Simulation summary

## Ag2O7V2 (C2/c)
r²SCAN+U results
bulk modulus K: 56 GPa

## Ga24In8NP31 (P1)
r²SCANh results
magnetic moment per atom: 0.00 μ_B/atom

## tetragonal beta-Bi2O3
DFT-HSE06 results
calculated lowest direct bandgap: 2.56 eV
expt.: band gap 2.58 eV (β, tetragonal)

## BaP6Pt4 (C2/c)
DFT-r2SCAN results
average volume per atom: 17.7 Å^3/atom

## CaN4Y4 (P2/m)
DFT-r2SCAN results
remark: the magnetic order is undecided
largest site-resolved magnetic moment: 0.05 μ_B
saturation magnetic polarisation J_s: 0.04 T
magnitude of the spin polarisation of the Fermi-level density of states: 42 %

## Ga2GeSe2Si (R3m)
DFT-HSE06 results
calculated lowest direct bandgap: 1.32 eV
calculated E_g^SOC: 1.30 eV

## Cr2S7Ta2 (P3)
DFT-r2SCAN results
bulk modulus K: 62 GPa

## Sc3Nb3C5 (Cm)
DFT-r2SCAN results
E_form: -0.76 eV/atom

## TlHgF3 (Pnma)
DFT-HSE06 results
calculated lowest direct bandgap: 3.82 eV
density: 8.33 g/cm³
formation energy with respect to competing phases: 25 meV atom⁻¹

## Mo4Re2Se8Sr (P-1)
DFT-r2SCAN results
E_form: -0.82 eV/atom

## KNiO2 (C2/m)
r²SCAN+U, with faces that a learned potential relaxed and DFT didn't results
energy of formation of a 5 nm nanocrystal based on surface slabs optimised with an ML potential instead of DFT: -1.182 eV/atom

## Li3MgNbO5 (P-1)
DFT-r2SCAN results
bulk modulus K: 115 GPa

## Sr2CaMoO6 (P21/c), (010) surface
r²SCAN+rVV10 results
surface energy σ: 1.25 J m⁻²

## As6CdHfO24Sc4 (C2), (031) facet
DFT-r2SCAN results
surface energy σ: 1.15 J m⁻²

## As4Cu8Li2Mg2S13 (I222), (211) facet
DFT-r2SCAN results
remark: may be polar
surface energy σ: 0.48 J m⁻²

## Al4In4S5Se3 (Cc)
DFT-r2SCAN results
G-modulus: 7 GPa
tensile modulus: 18 GPa

## BClMg2N2 (P-6m2)
r²SCAN+rVV10 results
density: 2.29 g/cm³
formation energy with respect to competing phases: 69 meV atom⁻¹
energy of cohesion: 4.84 eV/atom
expt.: BClMg2N2 (orthorhombic): density 2.385 g/cm³ (powder, X-ray density)

## Cl15IMn16O48 (Pm)
HSE06+D3 results
density: 2.68 g/cm³

## Ca2Lu2O5 (R-3m)
r²SCAN+rVV10 results
bulk modulus K: 123 GPa

## Mo8N7 (P-6m2), no spin
DFT-r2SCAN results
calculated VBM–CBM gap: 0.00 eV

## Bi2K6O (C2/c)
r²SCAN+rVV10 results
G-modulus: 8 GPa
tensile modulus: 21 GPa

## CPTa2 (P6_3/mmc)
DFT-r2SCAN results
density: 12.48 g/cm³
formation energy with respect to competing phases: 23 meV atom⁻¹
energy of cohesion: 7.56 eV/atom
D(E_F): 0.29 per eV per atom

## Sr3Rh2 (R-3)
DFT-r2SCAN results
E_form: -0.16 eV/atom

## C3MgN2Si4 (I-4m2), (101) facet
r²SCAN+rVV10 results
remark: may be polar
surface energy σ: 3.10 J m⁻²